Randomly placed B atoms on N sites in TiN (space group Fm-3m) (2.9 per 100 lattice sites, or 6% of the N sites) was studied in DFT-PBEsol, where its typical nearest-neighbor distance d(B–B) equals 4.50 angstrom, its typical separation of B from its nearest N neighbour equals 2.99 angstrom, its typical separation of B from its nearest Ti neighbour equals 2.13 angstrom, its typical nearest-neighbor distance d(N–N) equals 2.97 angstrom, its typical separation of N from its nearest Ti neighbour equals 2.10 angstrom and its typical nearest-neighbor distance d(Ti–Ti) equals 2.97 angstrom.